Simulation summary

PET-OMAD-S (machine-learned potential) run on Ti₃Ru₂Au (P4/mmm, no. 123) (remark: without LO-TO splitting) finished: highest-frequency Γ mode without LO–TO splitting = 315 cm-1
r2SCAN run on NiAuSn (I4/mmm, no. 139), [100] axis strained uniaxially by -0.75% finished: mean density of states in a window of roughly ±0.2 eV centred on EF = 0.637 states/eV per atom, E_strain = 0.311 meV atom⁻¹, uniaxial normal stress (compression negative) = -0.755 GPa